According to PBE, orthorhombic Ti3Sn (uniaxial [010] strain of +2%) has a D(E) averaged from about 0.2 eV below to about 0.2 eV above EF of 0.949 states/eV per atom.

At the PBEsol level, SiC (P6_3/mmc, hexagonal) shows a D(E) averaged from about 0.2 eV below to about 0.2 eV above EF of 0.114 states/eV per atom and a relative energy E_rel vs. the P63mc (form 1) polymorph of 712.1 meV/atom.